First-principles data

| Formula | Space group | Method | Result |
|---|---|---|---|
| SrMgZrPt$_2$ | I$\bar{4}$m2, #119 | r2SCAN | free-carrier plasma frequency 3.21 eV; Fermi velocity v$_F$ (rms) 3.50 ×10⁵ m/s; ρ·λ 18.0 ×10⁻¹⁶ Ω m²; lowest Drude plasma frequency 3.02 eV; maximum plasma energy ħω_p 3.30 eV; ρλ product along the best axis 17.0 ×10⁻¹⁶ Ω m² |
| RaHfS$_3$ | Pm$\bar{3}$m, #221 | r²SCAN+rVV10 | average Bader volume of Ra 30.1 Å^3; average Bader volume of Hf 11.8 Å^3; average Bader volume of S 27.8 Å^3 |
| K$_4$Au$_3$I | R$\bar{3}$m, #166 | r2SCAN | ΔE(VB1–VB2) 1.92 eV |
| CePa$_2$O$_7$ | R$\bar{3}$m, #166 | r2SCAN | cerium electric field gradient (V$_{zz}$) -5.60 ×10²¹ V/m²; electric field gradient asymmetry η at the cerium nucleus 0.00; protactinium electric field gradient (V$_{zz}$) 0.58 ×10²¹ V/m²; electric field gradient asymmetry η at the protactinium nucleus 0.00 |
| CoMn$_2$(PO$_4$)$_3$ | P$\bar{1}$, #2 | r²SCAN+U | formation energy -2.2 eV per atom |
| Li$_4$RhF$_7$ | F$\bar{4}$3m, #216 | r2SCAN | NN Li–F separation 1.77 Å; NN Rh–F separation 2.00 Å |
| AgAu$_{12}$Zn$_3$ | P4/mmm, #123 | r2SCAN | optical reflectivity R at 450 nm 49 %; optical reflectivity R at 550 nm 62 %; optical reflectivity R at 633 nm 85 %; optical reflectivity R at 650 nm 86 % |
| Ba2Mg12Au7 | P-6 | r2SCAN | 5p orbital population per Ba atom (occupied states) 6.0; Ba 5p-band center vs. E$_F$ (occupied states) -13.77 eV; 5d orbital population per Au atom (occupied states) 9.8; Au 5d-band center vs. E$_F$ (occupied states) -5.02 eV |
| Pd2Pt3Ga8 | Cmmm | r2SCAN | σ$_{abs}$/V for a small spherical nanoparticle in water at λ = 400–700 nm 19 μm²/μm³; σ$_{abs}$/V for a small spherical nanoparticle in water at λ = 700–1350 nm 4.3 μm²/μm³ |
| Sr$_2$Mn$_2$OSe$_2$F$_2$ | I4/mmm, #139 | r2SCAN | elastic stiffness C11 139 GPa; elastic stiffness C12 60.2 GPa; elastic stiffness C13 45.6 GPa; elastic stiffness C33 76.6 GPa; elastic stiffness C44 39.6 GPa; elastic stiffness C66 46.6 GPa |
| Ba$_2$SnAsP | P2$_1$/m, #11 | r²SCAN+rVV10 | shear modulus 12.1 GPa; Young's modulus E 32.6 GPa; negative ratio of transverse to axial strain 0.35; calculated density 5.12 g cm⁻³; B 33.8 GPa; universal anisotropy factor A$_U$ 2.8 |
| C$_{18}$H$_{15}$N$_3$O | P$\bar{1}$, #2 | r²SCAN+rVV10 | average Bader volume of C 9.8 Å^3; average Bader volume of H 6.2 Å^3; average Bader volume of O 17.5 Å^3; average Bader volume of N 11.0 Å^3 |
| Sr$_2$MgIn$_3$ | Fmmm, #69 | r2SCAN | magnesium electric field gradient (V$_{zz}$) 2.42 ×10²¹ V/m²; electric field gradient asymmetry η at the magnesium nucleus 0.04; magnitude of e²qQ/h at the Mg site 11.6 MHz; maximum magnesium nuclear quadrupole resonance (NQR) frequency 3.49 MHz |
| Sr$_2$Pt$_4$ZnSn$_3$ | P$\bar{4}$m2, #115 | r2SCAN | calculated density 10.2 g cm⁻³ |
| YAgNiF6 | P-31c | HSE06 | theoretical energy gap 4.8 eV |
| Zr$_2$TiPd$_4$As$_4$ | Pm, #6 | r2SCAN | elastic stiffness C46 0.7 GPa |